Relaxed structures from a DFT study of a Si vacancy near the interface of SiO2 on relaxed Si0.25Ge0.75(001)

They can include metastable forms and reference structures, such as a clean host or a free molecule. Learned potentials proposed many of the starting structures, and made any amorphous part.

A periodic cell (Ge70H4O72Si65, charge -2), relaxed in HSE06:
211
Lattice="11.2212 0 0 0 11.2212 0 0.0683 0.5976 30.4881" pbc="T T T"
O 10.549 5.568 0.101
O 11.123 0.323 0.347
O 3.572 11.111 0.445
Ge 6.67 1.17 0.513
Ge 1.669 7.419 0.508
O 5.37 9.284 0.455
Si 4.803 4.823 0.735
Si 0.963 1.482 0.811
Si 6.685 6.376 0.751
Si 10.082 10.376 0.836
Si 9.63 4.495 0.91
Si 5.879 8.367 1.726
Si 2.752 0.373 1.821
Ge 5.662 2.931 1.947
Ge 2.913 5.813 1.889
Ge 8.339 0.184 2.045
Ge 0.097 8.653 1.977
Ge 11.057 3.04 2.116
Ge 8.312 5.75 2.348
Ge 4.151 1.601 3.338
Ge 1.462 4.411 3.345
Ge 4.3 7.269 3.301
Ge 7.039 9.809 3.331
Ge 1.579 10.035 3.334
Ge 9.862 7.287 3.44
Ge 9.706 1.602 3.529
Ge 7.008 4.185 3.609
Ge 5.567 11.293 4.682
Ge 0.031 0.144 4.77
Si 2.815 3.006 4.781
Ge 5.567 5.748 4.813
Ge 0.044 5.803 4.78
Si 2.913 8.626 4.765
Si 8.47 8.617 4.852
Si 8.434 2.937 5.013
Ge 6.968 1.458 6.178
Ge 1.417 1.601 6.173
Si 4.171 4.361 6.191
Si 9.879 4.404 6.188
Ge 1.479 7.233 6.156
Ge 7.061 7.161 6.177
Si 4.222 9.971 6.179
Si 9.847 9.996 6.197
Ge 2.846 0.172 7.577
Ge 8.447 0.155 7.617
Ge 5.604 2.951 7.564
Ge 11.2 2.996 7.607
Ge 8.468 5.732 7.603
Ge 2.818 5.757 7.599
Ge 5.641 8.598 7.571
Ge 11.229 8.602 7.588
Ge 4.236 1.56 9.048
Ge 7.302 4.053 9.002
Ge 1.403 4.375 9.042
Ge 4.273 7.148 8.996
Ge 9.846 7.169 9.035
Ge 1.397 10.031 9.017
Ge 7.031 9.977 9.042
Ge 9.534 1.862 9.053
Ge 11.101 0.302 10.428
Si 2.843 2.994 10.393
Ge 5.752 5.619 10.387
Si 2.858 8.591 10.42
Si 8.434 8.58 10.394
Ge 5.717 0.233 10.511
Ge 11.143 5.678 10.495
Ge 7.374 1.86 11.543
Ge 9.549 4.071 11.602
Ge 1.439 7.14 11.729
Si 4.261 9.973 11.728
Si 9.771 9.989 11.746
Ge 1.436 1.646 11.815
Si 4.244 4.331 11.769
Ge 7.087 7.129 11.803
Ge 5.736 2.995 13.093
Si 8.476 5.678 13.12
Ge 11.178 8.55 13.061
Ge 2.908 11.381 13.128
Ge 8.415 11.425 13.126
Ge 11.2 3.074 13.199
Ge 2.839 5.712 13.181
Ge 5.597 8.561 13.167
Ge 1.39 9.956 14.4
Ge 4.364 1.619 14.54
Ge 9.809 7.069 14.505
Ge 9.852 1.585 14.593
Ge 7.018 4.479 14.618
Ge 4.146 7.185 14.617
Ge 7.105 9.925 14.55
Ge 1.457 4.331 14.711
Si 8.432 3.016 15.937
Si 8.517 8.523 15.911
Si 2.661 8.592 15.899
Ge 0.088 11.353 15.932
Si 2.902 2.869 16.022
Ge 5.76 11.36 15.968
Ge 11.246 5.828 16.092
Ge 5.59 5.914 16.112
Ge 3.771 10.372 17.008
Si 2.051 0.864 17.1
Si 10.321 9.513 17.082
Si 0.829 7.833 17.234
Si 7.223 1.555 17.303
Si 4.286 4.291 17.349
Ge 9.907 4.206 17.435
Si 7.073 7.384 17.408
H 10.922 3.176 17.962
O 8.41 0.918 18.292
O 7.751 6.292 18.404
Si 5.561 2.667 18.505
O 3.331 5.062 18.498
O 6.5 8.543 18.456
H 3.956 10.009 18.482
O 9.901 9.953 18.63
O 1.872 0.823 18.772
O 1.02 7.695 18.895
O 4.384 1.606 18.959
Si 8.897 5.483 19.193
Si 9.016 11.088 19.351
Si 2.952 1.588 19.694
Si 2.415 4.621 19.748
O 0.923 5.208 19.654
O 9.959 6.572 19.79
O 2.315 3.044 19.885
O 6.205 3.172 19.912
Si 6.671 9.162 19.933
Si 0.336 6.686 19.951
O 7.73 10.372 20.039
O 9.975 0.613 20.46
O 8.167 4.802 20.492
O 5.232 9.701 20.49
Si 6.722 4.254 20.96
O 7.152 8.018 20.999
O 5.61 5.426 21.058
O 3.212 0.987 21.163
O 3.009 5.14 21.151
O 4.003 7.52 21.282
O 0.678 7.136 21.47
Si 4.247 5.981 21.698
Si 4.446 9.006 21.726
Si 10.581 11.476 21.922
O 3.151 9.835 22.201
O 10.088 9.964 22.173
O 0.97 11.466 22.172
O 6.864 3.492 22.371
Si 2.579 11.351 22.354
Si 6.947 8.01 22.6
O 5.558 8.811 22.918
O 9.938 1.25 23.019
Si 0.513 6.893 23.047
O 6.902 6.501 23.163
O 4.225 5.83 23.311
O 11.028 5.481 23.384
O 8.163 8.692 23.364
Si 9.684 9.145 23.485
O 10.759 7.987 23.702
O 3.111 0.657 23.795
O 1.93 6.987 23.803
Si 6.587 3.053 23.887
O 5.224 2.213 24.052
O 7.747 2.026 24.335
Si 9.355 1.956 24.343
O 9.9 3.451 24.387
Si 3.214 6.302 24.481
Si 10.148 5 24.649
Si 7.174 5.926 24.651
O 6.567 4.423 24.774
O 8.772 5.825 24.827
O 9.687 10.051 24.785
Si 4.1 1.38 24.856
O 2.812 5.012 25.348
O 3.936 7.386 25.433
O 9.81 1.204 25.702
O 3.221 2.447 25.678
O 6.527 6.984 25.707
O 4.763 11.578 25.941
O 10.973 5.184 26.016
Si 10.232 10.898 26.001
O 0.624 10.776 26.109
Si 3.234 3.877 26.405
Si 5.191 7.591 26.433
O 5.221 9.159 26.855
O 4.663 4.196 27.078
Si 4.515 10.585 27.215
O 9.591 10.294 27.355
O 2.907 10.437 27.36
Si 1.428 11.031 27.496
O 2.194 3.837 27.611
Si 10.732 5.091 27.603
O 1.331 1.384 27.787
O 5.006 6.714 27.777
O 9.228 5.585 27.956
O 10.949 3.56 28.128
Si 5.244 5.171 28.225
O 6.806 4.772 28.333
O 0.584 6.094 28.291
Si 1.179 2.868 28.383
Si 10.309 9.755 28.702
O 0.643 10.239 28.665
O 5.038 11.159 28.651
O 10.359 8.159 28.859
Si 8.072 5.438 29.078
Si 0.182 7.083 29.52
H 7.406 2.307 29.736
O 4.528 4.983 29.654
O 7.53 6.832 29.743
O 1.554 2.83 29.939
O 9.501 10.389 29.935
O 8.666 4.477 30.253
Si 5.097 11.331 30.299
H 2.731 9.027 30.421

A periodic cell (Ge70H4O72Si65, charge -2, net moment 2 μB), relaxed in HSE06:
211
Lattice="11.2212 0 0 0 11.2212 0 0.0683 0.5976 30.4881" pbc="T T T"
O 10.547 5.565 0.113
O 11.134 0.313 0.372
Ge 6.67 1.169 0.529
Ge 1.663 7.416 0.532
O 5.371 9.288 0.474
O 3.573 11.114 0.462
Si 0.967 1.482 0.827
Si 4.799 4.828 0.751
Si 6.683 6.383 0.769
Si 9.627 4.497 0.927
Si 10.083 10.371 0.856
Si 5.877 8.373 1.749
Si 2.758 0.377 1.842
Ge 2.906 5.81 1.915
Ge 5.663 2.934 1.96
Ge 0.092 8.646 2.003
Ge 8.34 0.183 2.063
Ge 11.052 3.036 2.131
Ge 8.311 5.755 2.366
Ge 4.3 7.268 3.318
Ge 1.577 10.038 3.349
Ge 4.161 1.605 3.363
Ge 1.449 4.406 3.372
Ge 7.041 9.816 3.361
Ge 9.704 1.599 3.549
Ge 9.857 7.282 3.474
Ge 7.009 4.186 3.623
Ge 5.59 0.095 4.725
Ge 0.028 0.141 4.789
Si 2.813 3.005 4.8
Ge 5.568 5.745 4.827
Ge 0.021 5.781 4.823
Si 2.912 8.629 4.774
Si 8.47 8.621 4.884
Si 8.432 2.938 5.03
Ge 6.997 1.486 6.246
Ge 1.408 1.606 6.189
Si 4.172 4.361 6.205
Ge 7.065 7.149 6.198
Ge 1.469 7.231 6.154
Si 4.228 9.977 6.182
Si 9.838 10.011 6.231
Si 9.855 4.374 6.253
Ge 2.843 0.166 7.571
Ge 5.599 2.977 7.604
Ge 2.816 5.771 7.59
Ge 5.643 8.605 7.568
Ge 11.231 8.595 7.591
Ge 8.496 0.198 7.688
Ge 11.191 2.959 7.659
Ge 8.433 5.709 7.659
Ge 4.22 1.56 9.041
Ge 1.42 4.37 9.026
Ge 4.226 7.201 8.985
Ge 9.836 7.17 9.035
Ge 1.434 9.992 9.012
Ge 7.043 9.982 9.028
Ge 7.131 4.19 9.14
Ge 9.675 1.78 9.25
Si 2.845 2.996 10.396
Ge 5.628 5.731 10.381
Si 2.853 8.597 10.41
Si 8.435 8.591 10.39
Ge 11.213 11.421 10.425
Ge 5.69 0.208 10.482
Ge 11.177 5.692 10.466
Ge 7.342 1.858 11.428
Si 9.688 4.114 11.536
Ge 1.446 7.151 11.737
Si 4.254 9.969 11.735
Si 9.804 9.971 11.738
Ge 1.467 1.617 11.81
Si 4.218 4.361 11.769
Ge 7.051 7.162 11.77
Ge 5.743 3.008 13.036
Ge 8.488 5.636 13.038
Ge 11.2 3.059 13.138
Ge 11.181 8.541 13.071
Ge 2.927 11.384 13.139
Ge 8.439 11.453 13.054
Ge 2.827 5.72 13.189
Ge 5.601 8.576 13.169
Ge 1.397 9.957 14.395
Ge 4.388 1.629 14.514
Ge 9.822 7.065 14.499
Ge 7.115 9.961 14.508
Ge 9.845 1.602 14.558
Ge 7.009 4.45 14.603
Ge 4.151 7.189 14.613
Ge 1.436 4.337 14.685
Si 8.433 3.012 15.927
Si 8.516 8.54 15.876
Si 2.666 8.594 15.897
Ge 0.087 11.367 15.908
Si 2.905 2.879 15.985
Ge 5.775 11.376 15.951
Ge 11.242 5.826 16.093
Ge 5.598 5.912 16.094
Ge 3.781 10.385 16.983
Si 2.056 0.876 17.073
Si 10.32 9.524 17.06
Si 0.83 7.839 17.23
Si 7.229 1.56 17.302
Si 4.284 4.294 17.327
Ge 9.905 4.204 17.43
Si 7.08 7.393 17.385
H 10.916 3.17 17.957
O 8.409 0.928 18.3
O 7.773 6.307 18.376
O 6.501 8.542 18.441
Si 5.557 2.673 18.489
O 3.336 5.068 18.481
H 3.978 10.035 18.459
O 9.897 9.959 18.608
O 1.877 0.83 18.746
O 4.388 1.604 18.944
O 1.011 7.704 18.893
Si 8.896 5.486 19.184
Si 9.018 11.087 19.346
O 0.929 5.213 19.637
Si 2.954 1.59 19.676
Si 2.42 4.625 19.732
O 9.96 6.566 19.789
O 2.32 3.047 19.863
O 6.187 3.192 19.897
Si 0.337 6.687 19.947
Si 6.671 9.156 19.922
O 7.733 10.364 20.031
O 9.977 0.604 20.459
O 8.155 4.811 20.478
O 5.232 9.695 20.476
Si 6.711 4.264 20.951
O 7.15 8.012 20.988
O 3.209 0.992 21.147
O 3.011 5.139 21.138
O 5.607 5.442 21.057
O 3.989 7.525 21.28
O 0.678 7.125 21.47
Si 4.239 5.986 21.695
Si 4.445 9.009 21.717
Si 10.586 11.478 21.923
O 3.156 9.846 22.194
O 10.099 9.966 22.183
O 0.974 11.475 22.167
Si 2.583 11.361 22.347
O 6.849 3.494 22.359
Si 6.947 8.011 22.591
O 5.558 8.811 22.907
O 9.943 1.254 23.019
Si 0.51 6.886 23.048
O 6.907 6.505 23.161
O 4.218 5.831 23.308
O 11.03 5.473 23.393
O 8.161 8.701 23.351
Si 9.684 9.143 23.488
O 10.751 7.977 23.698
O 3.115 0.667 23.788
O 1.927 6.987 23.806
Si 6.584 3.057 23.879
O 5.225 2.215 24.055
O 7.748 2.032 24.32
Si 9.355 1.956 24.344
O 9.905 3.447 24.404
Si 3.213 6.303 24.483
Si 7.174 5.929 24.65
Si 10.149 4.999 24.66
O 6.565 4.426 24.766
O 8.772 5.824 24.829
O 9.685 10.034 24.797
Si 4.1 1.383 24.859
O 2.814 5.014 25.355
O 3.937 7.388 25.432
O 9.796 1.193 25.702
O 3.222 2.452 25.682
O 6.526 6.986 25.706
O 4.758 11.58 25.946
O 10.968 5.19 26.029
Si 10.226 10.891 26.009
O 0.618 10.778 26.116
Si 3.234 3.88 26.414
Si 5.191 7.594 26.434
O 5.219 9.162 26.857
O 4.661 4.199 27.091
Si 4.511 10.587 27.223
O 9.588 10.293 27.368
O 2.904 10.439 27.364
Si 1.425 11.033 27.502
O 2.192 3.836 27.619
Si 10.729 5.096 27.617
O 1.327 1.386 27.793
O 5.006 6.718 27.779
O 9.226 5.588 27.972
O 10.947 3.564 28.139
Si 5.242 5.177 28.237
O 6.804 4.776 28.346
O 0.583 6.097 28.304
Si 1.177 2.868 28.393
Si 10.308 9.756 28.716
O 0.643 10.24 28.672
O 5.032 11.155 28.662
O 10.359 8.161 28.875
Si 8.069 5.442 29.095
Si 0.181 7.084 29.535
O 4.526 4.997 29.667
H 7.409 2.306 29.754
O 7.526 6.835 29.76
O 1.55 2.826 29.949
O 9.504 10.393 29.949
O 8.661 4.481 30.271
Si 5.096 11.331 30.312
H 2.723 9.025 30.444

A periodic cell (Ge70H4O72Si65, charge -3, net moment 1 μB), relaxed in HSE06:
211
Lattice="11.2212 0 0 0 11.2212 0 0.0683 0.5976 30.4881" pbc="T T T"
O 10.534 5.561 0.089
O 11.132 0.313 0.349
O 5.372 9.282 0.449
O 3.571 11.112 0.443
Ge 6.673 1.173 0.515
Ge 1.665 7.414 0.522
Si 4.8 4.825 0.744
Si 0.966 1.476 0.821
Si 6.681 6.378 0.759
Si 10.084 10.371 0.848
Si 9.623 4.487 0.912
Si 5.876 8.372 1.733
Si 2.758 0.369 1.83
Ge 2.908 5.809 1.904
Ge 5.663 2.932 1.952
Ge 0.092 8.645 1.993
Ge 8.34 0.185 2.05
Ge 11.052 3.036 2.117
Ge 8.309 5.742 2.352
Ge 4.159 1.599 3.348
Ge 4.301 7.271 3.305
Ge 7.036 9.817 3.34
Ge 1.581 10.033 3.339
Ge 1.448 4.405 3.359
Ge 9.706 1.599 3.541
Ge 9.857 7.27 3.454
Ge 7.005 4.183 3.621
Ge 5.585 11.312 4.712
Ge 0.035 0.141 4.779
Si 2.814 3.004 4.78
Ge 0.024 5.782 4.812
Ge 5.564 5.75 4.823
Si 2.913 8.626 4.771
Si 8.467 8.613 4.85
Si 8.433 2.934 5.025
Ge 6.984 1.479 6.231
Ge 1.421 1.608 6.177
Si 4.163 4.357 6.192
Si 9.856 4.384 6.238
Ge 1.472 7.227 6.157
Ge 7.067 7.162 6.182
Si 4.226 9.977 6.181
Si 9.841 9.987 6.195
Ge 2.85 0.172 7.577
Ge 8.494 0.16 7.636
Ge 11.186 2.948 7.633
Ge 5.614 3.005 7.59
Ge 8.414 5.713 7.634
Ge 2.811 5.759 7.599
Ge 5.639 8.603 7.571
Ge 11.229 8.596 7.588
Ge 4.24 1.576 9.037
Ge 1.394 4.362 9.032
Ge 4.245 7.178 8.998
Ge 9.829 7.162 9.023
Ge 1.425 10.003 9.017
Ge 7.043 9.982 9.031
Ge 7.244 4.1 9.127
Ge 9.598 1.787 9.158
Ge 11.164 0.233 10.403
Si 2.842 2.996 10.394
Ge 5.687 5.679 10.357
Si 2.859 8.596 10.409
Si 8.434 8.58 10.394
Ge 5.731 0.249 10.496
Ge 11.132 5.67 10.482
Ge 7.409 1.897 11.5
Ge 9.523 4.063 11.585
Ge 1.432 7.136 11.719
Si 4.269 9.986 11.719
Si 9.792 9.978 11.739
Ge 1.442 1.628 11.805
Si 4.232 4.355 11.76
Ge 7.064 7.138 11.792
Ge 5.742 3.01 13.06
Si 8.461 5.684 13.101
Ge 11.176 8.539 13.06
Ge 2.918 11.387 13.125
Ge 8.425 11.433 13.092
Ge 11.194 3.066 13.172
Ge 2.828 5.713 13.177
Ge 5.6 8.576 13.162
Ge 1.392 9.956 14.39
Ge 4.375 1.636 14.523
Ge 9.799 7.067 14.497
Ge 7.115 9.939 14.533
Ge 9.852 1.583 14.578
Ge 7.011 4.484 14.606
Ge 4.143 7.192 14.606
Ge 1.447 4.326 14.695
Si 8.429 3.017 15.92
Si 8.514 8.53 15.903
Si 2.661 8.595 15.895
Ge 0.089 11.356 15.923
Si 2.902 2.875 16.011
Ge 5.766 11.372 15.953
Ge 11.241 5.827 16.08
Ge 5.586 5.923 16.104
Ge 3.777 10.379 16.994
Si 2.054 0.868 17.087
Si 10.323 9.516 17.073
Si 0.827 7.831 17.225
Si 7.224 1.561 17.294
Si 4.284 4.297 17.339
Ge 9.901 4.208 17.421
Si 7.071 7.39 17.398
H 10.91 3.182 17.969
O 8.404 0.926 18.3
O 7.744 6.306 18.41
Si 5.561 2.673 18.492
O 3.332 5.057 18.506
O 6.497 8.549 18.456
H 3.961 10.022 18.472
O 9.902 9.956 18.626
O 1.873 0.829 18.766
O 1.017 7.689 18.893
O 4.386 1.612 18.958
Si 8.893 5.484 19.181
Si 9.017 11.091 19.344
Si 2.954 1.587 19.687
O 0.921 5.202 19.664
Si 2.414 4.617 19.751
O 9.955 6.566 19.794
O 2.317 3.041 19.905
O 6.196 3.174 19.911
Si 0.333 6.682 19.946
Si 6.673 9.165 19.93
O 7.736 10.371 20.045
O 9.976 0.612 20.461
O 8.164 4.803 20.486
O 5.238 9.707 20.497
Si 6.721 4.255 20.952
O 7.151 8.019 20.999
O 5.61 5.428 21.063
O 3.217 0.978 21.156
O 3.006 5.143 21.156
O 4.005 7.522 21.285
O 0.672 7.135 21.468
Si 4.246 5.982 21.698
Si 4.45 9.008 21.727
Si 10.584 11.476 21.918
O 3.154 9.834 22.209
O 10.094 9.965 22.179
O 0.973 11.467 22.173
Si 2.583 11.352 22.35
O 6.867 3.495 22.368
Si 6.948 8.01 22.598
O 5.559 8.809 22.923
O 9.942 1.25 23.02
Si 0.511 6.891 23.043
O 6.906 6.502 23.163
O 4.226 5.832 23.313
O 11.027 5.479 23.388
O 8.165 8.693 23.363
Si 9.685 9.144 23.487
O 10.758 7.985 23.704
O 3.113 0.663 23.792
O 1.928 6.987 23.801
Si 6.589 3.055 23.881
O 5.225 2.215 24.047
O 7.747 2.025 24.331
Si 9.355 1.956 24.342
O 9.897 3.451 24.388
Si 3.213 6.303 24.481
Si 10.148 5 24.654
Si 7.173 5.926 24.651
O 6.568 4.422 24.771
O 8.771 5.826 24.83
O 9.684 10.048 24.789
Si 4.102 1.383 24.855
O 2.808 5.014 25.349
O 3.933 7.388 25.433
O 9.807 1.202 25.701
O 3.224 2.453 25.675
O 6.523 6.984 25.704
O 4.766 11.582 25.939
O 10.97 5.181 26.02
Si 10.232 10.897 26.004
O 0.623 10.776 26.105
Si 3.233 3.881 26.409
Si 5.189 7.594 26.433
O 5.221 9.163 26.849
O 4.66 4.205 27.078
Si 4.516 10.59 27.217
O 2.908 10.441 27.35
O 9.593 10.296 27.359
Si 1.428 11.033 27.493
O 2.192 3.835 27.613
Si 10.729 5.092 27.61
O 1.328 1.387 27.777
O 5.003 6.719 27.776
O 9.224 5.584 27.955
O 10.948 3.56 28.13
Si 5.243 5.176 28.231
O 6.805 4.778 28.325
O 0.584 6.094 28.291
Si 1.177 2.866 28.388
O 5.037 11.161 28.65
Si 10.313 9.754 28.709
O 0.647 10.24 28.66
O 10.364 8.158 28.851
Si 8.069 5.44 29.083
Si 0.182 7.082 29.527
H 7.402 2.298 29.727
O 4.526 4.988 29.656
O 7.524 6.832 29.744
O 1.554 2.82 29.94
O 9.507 10.388 29.939
O 8.661 4.471 30.249
Si 5.1 11.333 30.306
H 2.72 9.019 30.416

A periodic cell (Ge70H4O72Si65, charge -4), relaxed in HSE06:
211
Lattice="11.2212 0 0 0 11.2212 0 0.0683 0.5976 30.4881" pbc="T T T"
O 10.526 5.551 0.077
O 11.137 0.306 0.35
O 5.373 9.28 0.448
O 3.57 11.113 0.442
Ge 6.676 1.174 0.522
Ge 1.663 7.41 0.537
Si 0.967 1.472 0.833
Si 4.799 4.825 0.755
Si 6.68 6.381 0.768
Si 9.62 4.481 0.917
Si 10.086 10.369 0.86
Si 5.875 8.375 1.743
Si 2.762 0.367 1.84
Ge 2.905 5.803 1.92
Ge 5.662 2.931 1.961
Ge 0.088 8.639 2.008
Ge 8.341 0.183 2.061
Ge 11.049 3.031 2.124
Ge 8.308 5.737 2.356
Ge 4.304 7.27 3.312
Ge 1.583 10.032 3.347
Ge 4.164 1.596 3.361
Ge 1.44 4.399 3.378
Ge 7.034 9.817 3.354
Ge 9.854 7.258 3.472
Ge 9.706 1.596 3.555
Ge 7.005 4.18 3.632
Ge 5.601 0.104 4.738
Ge 0.039 0.138 4.791
Si 2.814 3 4.792
Ge 5.565 5.75 4.835
Ge 11.23 5.764 4.84
Si 2.914 8.624 4.779
Si 8.466 8.607 4.862
Si 8.431 2.932 5.041
Ge 1.416 1.615 6.191
Si 4.165 4.352 6.202
Ge 1.467 7.221 6.161
Ge 7.073 7.153 6.199
Si 4.23 9.98 6.186
Si 9.837 9.984 6.202
Ge 7 1.489 6.279
Si 9.842 4.364 6.284
Ge 2.851 0.17 7.58
Ge 5.633 3.044 7.625
Ge 2.808 5.759 7.604
Ge 5.639 8.605 7.574
Ge 11.231 8.592 7.591
Ge 8.545 0.178 7.668
Ge 11.156 2.897 7.673
Ge 8.374 5.682 7.677
Ge 4.241 1.587 9.031
Ge 1.384 4.348 9.023
Ge 4.223 7.201 9.003
Ge 9.816 7.159 9.016
Ge 1.444 9.983 9.022
Ge 7.056 9.989 9.021
Ge 9.595 1.774 9.286
Ge 7.216 4.109 9.258
Ge 5.64 5.718 10.329
Si 2.838 2.999 10.398
Si 2.861 8.603 10.402
Si 8.432 8.582 10.398
Ge 11.196 11.415 10.362
Ge 5.742 0.263 10.483
Ge 11.128 5.671 10.468
Ge 7.447 1.95 11.432
Ge 9.504 4.07 11.569
Ge 1.427 7.139 11.716
Si 4.274 10 11.714
Si 9.81 9.977 11.729
Ge 1.437 1.61 11.789
Si 4.222 4.378 11.756
Ge 7.039 7.145 11.781
Ge 5.748 3.023 13.026
Ge 11.186 3.059 13.147
Si 8.444 5.693 13.089
Ge 11.17 8.537 13.059
Ge 2.921 11.398 13.121
Ge 8.428 11.451 13.05
Ge 2.816 5.717 13.175
Ge 5.601 8.59 13.158
Ge 1.39 9.96 14.382
Ge 4.38 1.657 14.505
Ge 9.785 7.071 14.491
Ge 7.122 9.959 14.512
Ge 9.847 1.584 14.561
Ge 6.998 4.49 14.594
Ge 4.137 7.201 14.597
Ge 1.432 4.326 14.68
Si 8.422 3.02 15.904
Si 8.506 8.543 15.898
Si 2.659 8.601 15.892
Ge 0.085 11.364 15.918
Ge 5.768 11.386 15.936
Si 2.897 2.885 16.001
Ge 11.231 5.831 16.071
Ge 5.58 5.933 16.101
Ge 3.779 10.389 16.982
Si 2.053 0.875 17.078
Si 10.32 9.522 17.067
Si 0.823 7.834 17.218
Si 7.221 1.568 17.285
Si 4.277 4.305 17.33
Ge 9.887 4.214 17.41
Si 7.064 7.399 17.393
H 10.891 3.193 17.977
O 8.395 0.938 18.31
O 7.736 6.324 18.422
Si 5.557 2.683 18.478
O 3.33 5.055 18.515
O 6.491 8.559 18.46
H 3.966 10.039 18.464
O 9.899 9.963 18.626
O 1.874 0.833 18.763
O 1.013 7.686 18.892
O 4.39 1.62 18.965
Si 8.885 5.489 19.173
Si 9.013 11.097 19.34
Si 2.954 1.589 19.682
O 0.916 5.198 19.673
Si 2.41 4.615 19.754
O 9.951 6.565 19.799
O 2.316 3.04 19.922
O 6.19 3.188 19.901
Si 0.328 6.681 19.941
Si 6.672 9.173 19.929
O 7.736 10.377 20.054
O 9.974 0.614 20.465
O 8.161 4.812 20.489
O 5.237 9.713 20.507
Si 6.717 4.262 20.943
O 7.147 8.026 21.002
O 5.606 5.435 21.069
O 3.215 0.974 21.153
O 3 5.147 21.162
O 4 7.527 21.291
O 0.667 7.134 21.468
Si 4.241 5.985 21.699
Si 4.448 9.012 21.732
Si 10.582 11.478 21.919
O 3.152 9.836 22.219
O 10.093 9.967 22.185
O 0.971 11.468 22.179
Si 2.581 11.355 22.35
O 6.859 3.497 22.361
Si 6.945 8.014 22.599
O 5.556 8.81 22.929
O 9.943 1.252 23.024
Si 0.505 6.888 23.041
O 6.906 6.506 23.164
O 4.223 5.836 23.316
O 11.021 5.477 23.39
O 8.161 8.696 23.368
Si 9.683 9.144 23.49
O 10.752 7.981 23.704
O 3.111 0.668 23.793
O 1.921 6.983 23.804
Si 6.585 3.058 23.873
O 5.223 2.217 24.045
O 7.744 2.03 24.324
Si 9.352 1.956 24.344
O 9.896 3.45 24.4
Si 3.208 6.303 24.483
Si 10.145 5.001 24.66
Si 7.169 5.928 24.651
O 6.564 4.424 24.766
O 8.767 5.825 24.832
O 9.683 10.043 24.795
Si 4.102 1.386 24.856
O 2.806 5.013 25.352
O 3.926 7.39 25.435
O 9.794 1.197 25.703
O 3.227 2.456 25.678
O 6.517 6.986 25.703
O 4.769 11.585 25.938
O 10.969 5.187 26.023
Si 10.228 10.895 26.009
O 0.62 10.783 26.103
Si 3.234 3.883 26.415
Si 5.183 7.596 26.434
O 5.217 9.166 26.844
O 4.661 4.211 27.079
Si 4.516 10.594 27.219
O 2.906 10.448 27.338
O 9.594 10.294 27.364
Si 1.427 11.038 27.492
O 2.194 3.835 27.618
Si 10.728 5.098 27.616
O 1.325 1.392 27.771
O 4.998 6.722 27.776
O 9.222 5.586 27.954
O 10.949 3.564 28.128
Si 5.244 5.18 28.238
O 6.807 4.784 28.318
O 0.586 6.099 28.289
Si 1.176 2.868 28.395
Si 10.316 9.754 28.717
O 0.649 10.242 28.656
O 5.035 11.161 28.65
O 10.369 8.158 28.851
Si 8.068 5.442 29.088
Si 0.185 7.081 29.535
H 7.396 2.288 29.725
O 4.528 4.99 29.659
O 7.521 6.832 29.744
O 1.552 2.815 29.944
O 9.51 10.39 29.942
O 8.658 4.466 30.247
Si 5.102 11.334 30.314
H 2.712 9.012 30.414
